First-principles data

| compound | symmetry | case | method | calculated VBM–CBM gap [eV] |
|---|---|---|---|---|
| TaMo3Se8 | Imm2 | (010)-plane biaxial strain: -0.5% | DFT-PBE | 0.00 |